- Pb2SeTe in R-3m, (11-20) surface, 4.5 Å film: DFT (PBE) surface energy 0.17 J/m2